Simulation summary

| formula | space group | functional | remark | result |
|---|---|---|---|---|
| TiRh2Ga | P4/mmm | DFT (PBEsol) | - | ΔEf -0.77 eV atom⁻¹ |
| RbKCaSnO4 | P2/m | r²SCAN+D3(BJ) | doubtful | mh* (harmonic average over directions) 1.426 m_e |